Simulation summary

## In8Sb5As3 in Pm
PET-OMat-S (machine-learned potential) results
bulk modulus: 40 GPa